1. KMgBr2Cl (P21/m): r2SCAN meta-GGA temperature derivative of the conduction band minimum energy at 300 K without thermal expansion -0.50 meV/K, CBM ZPR (fixed lattice) -103 meV, conduction band edge shift at 300 K (fixed lattice) -214 meV
2. zincblende BeS: r2SCAN meta-GGA temperature derivative of the conduction band minimum energy at 300 K without thermal expansion -0.13 meV/K, CBM ZPR (fixed lattice) -97 meV, conduction band edge shift at 300 K (fixed lattice) -114 meV